Simulation summary

Cl-terminated Si(001)-(2×1), reaction BH3(g) + Cl* → BH2* + HCl(g) (exchange with a surface group; the two bonds swap partners) at a surface Ge atom next to Si, 2.36 nm² surface cell | HSE06-D3(BJ)//r²SCAN+rVV10 (remark: not checked against measurements) | energy of adsorption of the unreacted species (exothermic taken as negative): -0.34 eV | ΔE$_{rxn}$ (separated reactants → separated products): 0.36 eV | energy of the adsorbed products relative to the separated reactants, prior to desorption: -0.13 eV | desorption energy of the gas-phase product: 0.50 eV
N dangling bond (backed by two Si) near the interface of Si$_3$N$_4$ on Si(001), 0.1 Å into the Si from interface 2, total charge +1, reaction: N-H → bare N + H in a nearby bond | DFT-HSE06 (remark: one path at one site in one model; not checked against measurements) | energy of the transition state relative to the neutral passivated site alone and a hole at the valence edge of Si: 2.88 eV
W [Im$\bar{3}$m, no. 229], interstitial H diffusion, excl. tunneling effects | r²SCAN+rVV10 + harmonic transition-state theory on rescaled r²SCAN geometries and vibrations (remark: the same calculation in r2SCAN missed its lab check on activation energies) | log10 diffusivity (m²/s, T = 100 °C): -9.6 | log10 diffusivity (m²/s, T = 400 °C): -8.3 | log10 diffusivity (m²/s, T = 800 °C): -7.7 | diffusion activation energy Q (from the slope of the Arrhenius plot at 400 °C): 0.22 eV | common logarithm of the diffusion frequency factor D₀ in m²/s at 400 °C: -6.7
SiH$_2$OC(CH$_3$)(CHC(CH$_3$)(O))* → SiHOC(CH$_3$)(CHC(CH$_3$)(O))* + H* on Rh(111) | harmonic transition-state theory on r²SCAN+rVV10//rev-vdW-DF2 (remark: the same calculation in rev-vdW-DF2 missed its lab check on barriers; no saddle, as the path falls straight to the products; the slab's lower magnetic state isn't used; a reactant or product has no intact minimum; further bonds break past the saddle) | log10 of the reverse rate coefficient in s⁻¹ per surface site at 300 °C, for unit coverages of the reacting species: 6.6
gas-phase reaction SeCl(SH) → SeCl + SH | PBE0-D3(BJ) (remark: not checked against measurements) | bond strength as the dissociation enthalpy at T = 298 K: 242.1 kJ mol⁻¹ | ΔS$_{rxn}$ at 298 K and 1 bar: 129 J/(mol K)
OH-terminated amorphous SiO$_2$ (4.1 OH nm⁻²), reaction O-H* + Hf(OtBu)4 → O-Hf(OtBu)3* + tBuOH (Hf(OtBu)4 = tetrakis(tert-butoxo)hafnium) at a full inhibitor layer of butylphosphonic acid (bound by BuPO3H2 + OH* → PC4H10O3* + H2O; 3.4 per nm²), less one molecule per cell,, 1.45 nm² surface unit cell | HSE06-D3(BJ)//r²SCAN+rVV10 (remark: not checked against measurements; from a constrained structure, not a true saddle; one patch of a glass that a learned potential made; the slab has a lower form) | apparent activation energy relative to the separated reactants: 0.92 eV | activation barrier from the adsorbed state: 1.99 eV
loss of one H atom from adsorbed CH$_3$OH to the Co/Si-terminated CoSi$_2$(110) surface, leaving CH$_2$OH* and H* | harmonic transition-state theory on optB88-vdW//rev-vdW-DF2 (remark: the same calculation in rev-vdW-DF2 missed its lab check on barriers) | decadic logarithm of the forward rate coefficient in s⁻¹ at 200 °C: -0.1 | decadic logarithm of the forward rate coefficient in s⁻¹ at 300 °C: 2.0 | decadic logarithm of the forward rate coefficient in s⁻¹ at 400 °C: 3.4 | log10 of the reverse rate coefficient in s⁻¹ per surface site at 300 °C, for unit coverages of the reacting species: 3.0 | log10 of the reactive sticking coefficient at 300 °C: -8.4
InGaZnO$_4$ in the amorphous phase, O atom (bonded to 2 In and 2 Zn; 3.86 Å from the defect) at an O vacancy holding one H (charge -1; as H on metal; the missing O was bonded to 1 In, 1 Ga and 1 Zn; nearest metals Zn at 2.0 Å, In at 2.1 Å, Ga at 2.2 Å, Ga at 2.6 Å and Ga at 2.9 Å) | LAK on r²SCAN geometries (remark: such values missed their lab check; a learned potential made the glass; it may ionize in a larger cell; metals trap two of the electrons, and in HSE06 such forms are almost never as stable as charge +1) | NQCC C_Q for ¹⁷O: -2.50 MHz
Gd-substituted AlN in the rocksalt structure (Gd cation-site fraction 16.7%), fully relaxed, single Al$_{40}$Gd$_8$N$_{48}$ SQS | r²SCAN+rVV10 (remark: not checked against measurements) | lattice parameter a: 4.267 Å
ABC-type thermal Ir ALD on Ir(111) (A: Ir(acac)(CO)$_2$, B: O$_2$, C: NH$_3$), doses: 10 Pa for 2 s then 100 Pa for 10 s then 100 Pa for 10 s, with 5 s purges, acac: acetylacetonate | a mean-field microkinetic model on rev-vdW-DF2 (worse than guessing on published processes) (remark: this model missed its lab check; the model has no sink for the precursor's carbon, so any that stays limits growth; no growth of Ir, with solid C favoured; that may be false, as this functional puts deposition too far uphill) | net GPC (Ir, 100 °C): 0.00 atoms/nm²
gaseous Hf(vinyl)(NMe2)3 | PBE0-D3(BJ) | Hf-L bond length (L bound through C): 2.234 Å | Hf-L bond length (L bound through N): 2.020 Å | q$_{IAO}$ of the central Hf: 1.35 e | Bader partial charge on the Hf centre: 2.39 e
Al_i in amorphous MgAl$_2$O$_4$, in the +1 charge state, mean over the most stable site of each cell | DFT-r2SCAN (remark: a learned potential made the glass) | atoms-in-molecules (AIM) charge on Al: 1.22 e | total magnetic moment: 0 μ_B
reaction Ni(EtCp)* + O* → Ni* + cyclo[C(CH2CH3)(O)CHCHCHCH]* on Ni(111) | harmonic transition-state theory on rev-vdW-DF2 (remark: this method missed its lab check on barriers; close to its periodic image, so may depend on the cell's size; DFT didn't follow the whole path) | log10 of the site-normalized forward rate constant in s⁻¹ at unit coverages, 200 °C: -7.7 | log10 of the site-normalized forward rate constant in s⁻¹ at unit coverages, 300 °C: -4.2 | log10 of the site-normalized forward rate constant in s⁻¹ at unit coverages, 400 °C: -1.8 | log10 of the reverse rate coefficient in s⁻¹ per surface site at 300 °C, for unit coverages of the reacting species: 7.6
gas-phase dissociative ionization e⁻ + SiCl2(py) → SiCl(py) + Cl⁺ + 2 e⁻, py: pyridine | B2GP-PLYP-D3(BJ)//ωB97X-D3(BJ) (remark: not checked against measurements) | thermochemical threshold at 0 K: 17.08 eV
HfSiO$_4$ [I4$_1$/amd, no. 141], O vacancy, charge -3, spin 1/2, about Cs symmetry, nucleus: Hf with 6 O at 2.20 to 2.74 Å, 1 Si at 2.53 Å and 1 Hf at 3.06 Å, with the most spin | DFT-HSE06 (remark: the state is in doubt) | integrated spin magnetization in the atom's Voronoi volume: 0.363 electrons | atomic s spin population ρ$_s$ (PAW sphere): 0.001 electrons | N$_p$↑ − N$_p$↓ in the atom's PAW sphere: 0.006 electrons | integrated d spin density inside the atomic PAW sphere: 0.254 electrons
beta-Si3N4 [P63/m], B on Si's site next to interstitial H, net spin 0 μB at charge 0 and 1 μB at charge -1, in a metastable form at charge -1 | DD-r²SCAN (remark: it has rearranged away from the named sites; one charge is never the lowest (negative U); one vibration describes it poorly; such values missed their lab check) | S$_{HR}$ in charge state 0, from the geometry of charge state -1: 16 | accepting-mode phonon energy ħΩ for charge state 0, along the 0/-1 configuration coordinate: 100 meV | S$_{HR}$ in charge state -1, from the geometry of charge state 0: 11 | accepting-mode phonon energy ħΩ for charge state -1, along the 0/-1 configuration coordinate: 106 meV | emission linewidth at 0 K for hole capture by the -1 charge state: 0.69 eV
cleavage of the Ge–H bond in the germanium cluster model Ge(GeH$_3$)(OH)$_2$–H by HF in aqueous solution, 3 additional explicit H₂O, etchant at 1 mol L⁻¹, associative reaction path | LC-ωPBE-D3(BJ)/SMD//B3LYP-D4 (remark: this method missed its lab check; in ωB97M-V/SMD it lies below a neighboring minimum, so is no barrier from that side) | ΔG‡(TS1) relative to separated reactants (Ge–F formation + 2 H transfers, 25 °C): 54.7 kJ mol⁻¹
surface reaction CH$_3$C(C)CH* + O* ⟶ CH$_2$C(C)CH* + OH* on the Ru(10$\bar{1}$5) slab | RPBE//rev-vdW-DF2 (remark: not checked against measurements) | reaction energy with each species adsorbed separately: 0.73 eV
Si-N bond scission by aqueous H$_3$PO$_4$ in Si(NH$_2$)$_2$F-N(SiH$_3$)$_2$ (a model cluster for Si3N4), 3 additional explicit H₂O, etchant at 1 mol L⁻¹, associative reaction path | ωB97M-V/SMD//B3LYP-D4 (remark: this method missed its lab check) | ΔE$_{el}$(separated reactants → reactant complex): -60.5 kJ mol⁻¹ | relative electronic energy of TS1 (Si–O bond forming, separated reactants = 0): -58.7 kJ mol⁻¹ | ΔE$_{elec}$ of the first intermediate (adduct) vs. separated reactants: -103.2 kJ mol⁻¹ | electronic energy of the transition state involving 2 hydrogen transfers (TS2) referenced to the infinitely separated reactants: -80.6 kJ mol⁻¹ | electronic energy of the second intermediate (adduct) relative to the isolated reactants: -126.2 kJ mol⁻¹ | electronic energy of TS3 (Si–O bond formation) relative to separated reactants: -125.3 kJ mol⁻¹
ZrCp(NMe2)3 adsorbed on bare cubic TaN(100), distorted, coverage 0.65 per nm², intact | vdW-DF2 (remark: the thin slab distorts; the surface is metastable, as it has a lower form) | shortest bond from adsorbate Zr to surface N: 2.14 Å
gaseous H2Se, name: hydrogen selenide | ωB97X-D3(BJ) | centre-to-ligand Se–H distance: 1.463 Å | H-Se-H bond angle: 92 °
monoclinic HfO$_2$ [P2$_1$/c, no. 14], Re dopant on a Hf site, spin-polarized, total moment 0 μB at charge state +3 and 1 μB at charge state +2 | DFT-r2SCAN (remark: this method missed its lab check) | transition level ε(3+/2+) measured from the VBM: 0.72 eV | transition level ε(3+/2+) measured down from the CBM: 3.87 eV
H_i in a-Ga-Zn-O (Ga:Zn = 1:1), 5-site average, local environment 1 Ga + 1 Zn | DFT-HSE06 (remark: a learned potential made the glass; not checked against measurements; in r2SCAN it would probably ionise first at some sites; a larger cell would probably lower r2SCAN's barrier at some sites) | lowest saddle-point energy relative to the metal-bound H state for a single hop to a hydroxyl, q = -1: 1.53 eV
BN [F$\bar{4}$3m, no. 216], Fe_B at the (111) CTB, ortho-twin, in the 0 charge state | DFT-r2SCAN (remark: not checked against measurements; the reference site may not be converged; the guest's magnetic state differs between sites) | E$_{seg}$ at the site nearest the fault plane, negative for binding: -0.287 eV | segregation energy at the lowest-energy site near the fault (negative = bound): -0.354 eV | Δγ per 1% of sites (dilute random solution estimate): -18.7 mJ/m²
the reaction AlH(CH3)2* + CuCl* → AlH(CH3)2Cl* + Cu* on Al-terminated θ-CuAl2(001) | harmonic transition-state theory on RPBE//rev-vdW-DF2 (remark: an adsorbate has partly split; the surface itself rearranges; no saddle, as the path falls straight to the products) | log10 of the reverse rate coefficient in s⁻¹ per surface site at 300 °C, for unit coverages of the reacting species: 7.9
gas-phase dissociative ionization e⁻ + SiH(OMe)3 → SiH(OMe)2 + OCH3⁺ (rearranged) + 2 e⁻ | CCSD(T)//ωB97X-D3(BJ) (remark: not checked against measurements) | thermochemical threshold at 0 K: 12.45 eV
first transition state for Ge-Si bond cleavage by F⁻ in the SiGe cluster model GeH(OH)$_2$-SiH$_3$ in water, 3 further explicit waters, etchant at 1 mol/L, associative path; at this point: Ge-F forms | ωB97M-V/SMD//B3LYP-D4 | Ge(central)–Si(leaving) Wiberg index: 0.94 | intrinsic atomic orbital partial charge on the central germanium atom: 1.02 e | leaving Si atom charge (IAO): 0.40 e | Ge-F WBO (bond being formed): 0.11
the gas-phase ion-pair formation e⁻ + HfEtCl2 → HfEtCl⁺ (rearranged) + Cl⁻ + e⁻ | CCSD(T)//ωB97X-D3(BJ) (remark: not checked against measurements) | thermochemical threshold at 0 K: 8.29 eV
amorphous Al2O3 on amorphous InGa3Zn2O8, Ga atom (bonded to 1 H at 1.65 Å and 3 O at 1.79 to 1.89 Å; bonded to the added H; 0.6 Å into the amorphous InGa3Zn2O8 from the interface) at an O vacancy with added 2 H (charge +2; 0.9 Å into the amorphous InGa3Zn2O8 from the interface) in a stack | HSE06 ΔSCF (remark: atoms' shifts narrowly missed their lab check; one small model of the interface; includes a wider rearrangement of the stack) | Ga 2p core-level shift with respect to the mean binding energy in the interior of a-InGa$_3$Zn$_2$O$_8$ without the defect: 0.69 eV
vacancy-compensated Dy-doped Pca2₁ HfO$_2$, Dy on 6.25% of cation sites and vacancies on 1.56% of O sites, unstressed, one Hf$_{30}$Dy$_2$O$_{63}$ special quasi-random structure, single-domain, long axis labelled 1, positive 3 along the polarization relative to the fluorite parent phase | DFT-r2SCAN (remark: not checked against measurements) | piezoelectric tensor element e33: -1.24 C/m² | piezoelectric tensor element e31: -1.63 C/m² | piezoelectric tensor element e32: -1.41 C/m² | piezoelectric tensor element e15: -0.26 C/m² | piezoelectric tensor element e24: 0.59 C/m²
gas-phase reaction IrCp(vtms)(CO) → IrCp(vtms) + CO, vtms: vinyltrimethylsilane | a collision-limit estimate on CCSD(T)//PBE0-D3(BJ) (remark: not checked against measurements) | upper bound on log10(k∞/s⁻¹) at 200 °C: -5.3 | upper bound on log10(k∞/s⁻¹) at 300 °C: -1.3 | upper bound on log10(k∞/s⁻¹) at 400 °C: 1.5
gaseous AlMe2(OMe), name: methoxodimethylaluminium | binary-encounter-Bethe (BEB) theory on Hartree-Fock orbitals with an ωB97M-V threshold (remark: not checked against measurements) | electron-impact ionization rate constant (Maxwellian EEDF, T$_e$ = 2 eV): 2.4e-16 m³/s | electron-impact ionization rate constant (Maxwellian EEDF, T$_e$ = 3 eV): 2.2e-15 m³/s | electron-impact ionization rate constant (Maxwellian EEDF, T$_e$ = 5 eV): 1.5e-14 m³/s | electron-impact ionization rate constant (Maxwellian EEDF, T$_e$ = 10 eV): 8.6e-14 m³/s